crystal & symmetry & theory & result \\
\hline
ordered Mg₀.₅Cd₀.₅O & P4/mmm & MACE-MPA-0 (machine-learned potential) & C44 69.50 GPa; Poisson's ratio (Voigt–Reuss–Hill average) 0.300; polycrystalline longitudinal sound velocity 6.169 km s⁻¹; transverse acoustic velocity vT in polycrystalline form 3.299 km s⁻¹; elastic-constant Debye temperature TD 479.3 K \\
Ti4Ru & R-3m & SevenNet-0 (machine-learned potential) & C44 18.58 GPa; Poisson's ratio (Voigt–Reuss–Hill average) 0.429; polycrystalline longitudinal sound velocity 5.377 km s⁻¹; transverse acoustic velocity vT in polycrystalline form 1.895 km s⁻¹; elastic-constant Debye temperature TD 253.9 K \\
Cu₄NpO₅ & I4/m & PBEsol & C44 21.18 GPa; maximum local spin moment 1.650 μ_B; Poisson's ratio (Voigt–Reuss–Hill average) 0.464; polycrystalline longitudinal sound velocity 4.374 km s⁻¹; transverse acoustic velocity vT in polycrystalline form 1.139 km s⁻¹; elastic-constant Debye temperature TD 176.9 K \\
MnRu₅Al₄ & P4/mmm & MACE-MPA-0 (machine-learned potential) & C44 127.5 GPa; Poisson's ratio (Voigt–Reuss–Hill average) 0.247; polycrystalline longitudinal sound velocity 6.827 km s⁻¹; transverse acoustic velocity vT in polycrystalline form 3.957 km s⁻¹; elastic-constant Debye temperature TD 548.7 K \\